Computed values

With r2SCAN meta-GGA, we obtain for Sn4O7F (Imm2) a formation energy of -1.83 eV per atom. With r2SCAN meta-GGA, we obtain for TaW2 (I4/mmm) a ρ of 18.43 g/cm³, a ΔE vs. competing phases of -8 meV/atom, a cohesion energy of 8.08 eV per atom and a Fermi-level density of states of 0.38 per eV per atom.